Within r2SCAN+rVV10, the (010) face of monoclinic C$_{8}$H$_{8}$Cu$_{2}$N$_{8}$ [P2$_{1}$/c] (top layer H, then H, from the bulk band edges) is found to have an electron affinity of 0.75 eV.
Within HSE06, the (10$\bar{1}$1) face of rhombohedral ordered Ga$_{0.5}$Al$_{0.5}$BO$_{3}$ [R$\bar{3}$] (top layer half a layer of Ga, then O, from the bulk band edges) is found to have an ionization energy of 10.03 eV.
Within HSE06, a Gd dopant on a Cd site (Gd$_\text{Cd}$) in monoclinic Cd$_{3}$O$_{2}$S [Cc] (4a site at (0.06, 0.23, 0.51)) (remark: further charges may be stable; 4f levels left out) is found to have a transition level above valence band (+1/0) of 1.13 eV and a transition level below conduction band (+1/0) of 0.01 eV.
N on S's site in NdSF [P4/nmm] was studied in r2SCAN with HSE06 band edges (remark: further charges may be stable), where its unpaired electrons (charge +2) equals 1, its unpaired electrons (charge 0) equals 1 and its unpaired electrons (charge -1) equals 0.00.